DFT results

DFT (r2SCAN) gives layered hexagonal (held flat) ZnO with Ga on 4.17% of the cation sites and compensating vacancies on 2.08% of the cation sites (stress-free, one quasi-random Zn45Ga2O48 cell) (remark: not checked against measurements) a ΔE vs. wurtzite (B4) of 103.7 meV per formula unit. rev-vdW-DF2 predicts that an ordered monolayer of the phosphonic acid C18H39O3P (R-PO(OH)2 → RPO3H* + ½ H2, R = octadecyl) on bare TiN(100) (3.2 molecules per nm², 2 per cell) (remark: this kind of calculation missed its lab check; such tilts were far too large) has a tail tilt ⟨θ⟩ from the surface normal of 56 degrees.